DFT results

* Ba₃GeAs₄ (Pnma): r2SCAN+rVV10 m_e* 0.68 m0
* marcasite-type CoSb₂: r2SCAN (remark: metallic, and in good metals electrons carry most of the heat) B/G ratio 1.52, P-wave velocity V_P 4.91 km s⁻¹, transverse elastic wave velocity v_t 2.91 km s⁻¹, average elastic wave velocity v_m 3.22 km s⁻¹, Debye temp. 352 K, κ_ph,min 0.81 W/(m K)
* Tl₂OsI₂Br₄ (C2/m): r2SCAN+rVV10 electron mass 9° off the c-axis 1.1 m0, m_e*[010] 2.2 m0, m_n* at 9° to the bc-plane normal 2.6 m0
* Zr₃AgZn₂ (P4/mmm): r2SCAN reflectivity for light of wavelength 450 nm 50 %, reflectivity for light of wavelength 550 nm 55 %, reflectivity for light of wavelength 633 nm 59 %, reflectivity for light of wavelength 650 nm 59 %
* CeH₂CP₂O₆ (C2/m): r2SCAN+U shifted to the HSE06 gap long-wavelength limit of the optical refractive index n_∞ 1.88, ion-clamped dielectric constant 3.53, n(589 nm) 1.96, zero-frequency electronic birefringence Δn(0) 0.106, refractive-index anisotropy at 589 nm 0.130, reciprocal dispersive power 11
* La6Co13In (I4/mcm): r2SCAN per-atom electron population of the occupied In(5s) states 1.2, occupied In 5s band centre relative to E_F -5.27 eV, per-atom electron population of the occupied In(5p) states 2.3, occupied In 5p band centre relative to E_F -1.02 eV
* Ni₅ZnSe (P4/mmm): r2SCAN reflectivity for light of wavelength 450 nm 56 %, reflectivity for light of wavelength 550 nm 66 %, reflectivity for light of wavelength 633 nm 69 %, reflectivity for light of wavelength 650 nm 69 %
* Y₆Al₂CO (Fm-3m): r2SCAN Y 4d PDOS at E_F (states/eV/Y atom) 0.64, Al 3p PDOS at E_F (states/eV/Al atom) 0.015, C 2p PDOS at E_F (states/eV/C atom) 0.031, O 2p PDOS at E_F (states/eV/O atom) 0.023
* TlSrPuCl6 (P-31c): r2SCAN+rVV10 shifted to the HSE06 gap long-wavelength limit of the optical refractive index n_∞ 1.67, ion-clamped dielectric constant 2.80, n(589 nm) 1.69, zero-frequency electronic birefringence Δn(0) 0.033, refractive-index anisotropy at 589 nm 0.036, reciprocal dispersive power 46
* K₃SrMn₂Cl₉ (P-3m1): r2SCAN+U+rVV10 m_e* 1.10 m0
* In7Sn3 (C2/m): r2SCAN imaginary part of the interband dielectric function at 0.5 eV 188, imaginary part of the interband dielectric function at 0.75 eV 133, imaginary part of the interband dielectric function at 1 eV 78, imaginary part of the interband dielectric function at 1.25 eV 50, imaginary part of the interband dielectric function at 1.5 eV 38, imaginary part of the interband dielectric function at 2 eV 21
* RbTl₃(SeO₄)₂ (P-3m1): r2SCAN shifted to the HSE06 gap long-wavelength limit of the optical refractive index n_∞ 1.87, ion-clamped dielectric constant 3.49, n(589 nm) 1.91, zero-frequency electronic birefringence Δn(0) 0.028, refractive-index anisotropy at 589 nm 0.032, reciprocal dispersive power 29
* SrPd₃B (I4mm): r2SCAN small-sphere absorption in water over the 400–700 nm range 16 μm²/μm³, small-sphere absorption in water over the 700–1350 nm range 5.3 μm²/μm³
* K₂NaCu₂Cl₆ (C2/m): r2SCAN+U+rVV10 average volume per atom 26 Å³ per atom
* LaFeGa (C2/m): r2SCAN La local moment -0.13 μB, Fe local moment 2.30 μB, Ga local moment -0.05 μB
* Ce₂TeF₄ (R-3m): HSE06 calculated direct gap E_g^dir 2.85 eV